Calculated properties

Zr3Rh2PtAl3 (space group P-62m) / r2SCAN meta-GGA / minimum Pt–Al interatomic distance 2.56 angstrom / minimum Rh–Al interatomic distance 2.68 angstrom / minimum Zr–Rh interatomic distance 2.80 angstrom